Calculations on the reaction Hf-N + H2O → Hf-OH + H-N of one molecule with one Hf-N bond in amorphous Hf₂Si₂O₅N₂ network (one typical 2.08 Å bond, attacked Hf coordination: 5 O + 2 N, leaving N coordination: 1 Si + 2 Hf, angles to the bond at that N: 106°, 122°) with PBE0-D3(BJ) on r2SCAN+rVV10 geometries (remark: not checked against measurements; a learned potential made the glass; other bonds change too; the search is unsure in glasses with a metal) yield an insertion energy of the intact molecule from the gas phase to a site beside the bond in the empty glass of -0.81 eV.

With r2SCAN+rVV10, we obtain for a gain peak (mostly the O-H stretch of hydrogen-bonded OH bonded to two Al and Hf; the lower in wavenumber of 2 such) in the infrared difference spectrum (after less before, reacting groups only, field normal to the surface, 20 cm-1 line width) of the step O-H* + HfI4 → O-HfI3* + HI on hydroxylated α-Al₂O₃(0001) with a bridging OH density of 15.3 nm⁻² (lateral cell size 1.4 nm²) (remark: not checked against measurements; the product may have lower forms) an IR intensity gained per cell (single-line equivalent at equal height) of 4.9 km/mol.

With ωB97X-D3(BJ), we obtain for the gas-phase abstraction Pt(MeCp)(CH3)3 + NH2 → Pt(cyclo[C(CH2)CHCHCHCH])(CH3)3 + NH3 a first reactant's reacting C–H bond length of 1.10 angstrom, a first-reactant Mayer bond order for the C–H bond that undergoes reaction of 0.95, a Hirshfeld atomic charge on platinum in reactant 1 of 0.49 e and a Hirshfeld charge of the reaction-site C atom in the first reactant of -0.11 e.

Calculations on a pair made of a N-on-O substitution and a N-on-O substitution in beta-Ga₂O₃ [C2/m, no. 12] (charge +1, spin 1/2, on the O site with 3 Ga at a mean 1.87 Å and the O site with 3 Ga at a mean 1.87 Å, about C2h symmetry, nucleus: Ga with 3 O at 1.82 to 1.87 Å and 1 N at 1.97 Å, 1.97 Å from the atom with the most spin, mean of 4 alike) with DD-PBE0 on HSE06 geometries (remark: this charge is never the stable one; the isotropic part lacks core polarization) yield a ⁶⁹Ga isotropic hyperfine coupling of -9.48 MHz and a ⁶⁹Ga anisotropic hyperfine parameter b (A∥ = a + 2b) of 5.98 MHz.

With rev-vdW-DF2, we obtain for the band of the antisymmetric N-H stretch of hydrogen-bonded NH3 bonded to Al (3 modes per cell) on AlN(0001) with NH₂ and NH₃ coadsorbed in a 3:1 ratio and occupying all top-layer Al sites (lateral cell size 1.0 nm²) (remark: not checked against measurements; the slab has an unscreened polarization field) an integrated IR absorption intensity per cell, polarised along the surface normal of 0.1 km/mol.

Calculations on SiI3N(CH3)2 adsorbed on Si-terminated ZrSi2(021) (axes c < a < b) with rev-vdW-DF2 (remark: this method missed its lab check on binding energies; some starts fell apart, so it may be short-lived) yield a Gibbs free energy change on adsorption (harmonic) at 200 °C and 10 Pa of 0.37 eV, a Gibbs free energy change on adsorption (harmonic) at 300 °C and 10 Pa of 0.65 eV and a Gibbs free energy change on adsorption (harmonic) at 400 °C and 10 Pa of 0.94 eV.

With r2SCAN+rVV10, we obtain for the reaction Mo(CO)6 → Mo(CO)5* + CO on (2×1)-reconstructed Si₀.₅Ge₀.₅(100) with each dimer atom capped by one H (lateral cell area: 1.22 nm²) (remark: one random arrangement of the alloy) a Mo–C separation at the saddle point for the bond that breaks of 2.99 angstrom, a lower bound on the magnitude of the imaginary vibrational frequency at the transition state of 103 1/cm and a zero-point energy correction to the transition-state energy relative to the separated reactants of -0.04 eV.

With ωB97M-V//ωB97X-D3(BJ), we obtain for the gas-phase ion-pair formation e⁻ + TeMe(SiH3) → Te(SiH3)⁻ + CH3⁺ + e⁻ (remark: not checked against measurements) an Eth (thermochemical, 0 K) of 9.58 eV.